Calculated properties

PBEsol predicts that Ru₉Zn₇Sb₈ (Fm3̄m, No. 225) (r2SCAN-relaxed structure) has an average Fermi velocity of 2.86 ×10⁵ m/s.
r²SCAN predicts that half-Heusler ZrNiBi (r2SCAN-relaxed structure) has an average Fermi velocity of 4.70 ×10⁵ m/s.
LAK predicts that L10 PtZn (r2SCAN-relaxed structure) has an average Fermi velocity of 12.9 ×10⁵ m/s.
r²SCAN predicts that Mg2Tl (P-62m) (r2SCAN structure) has an average Fermi velocity of 9.42 ×10⁵ m/s.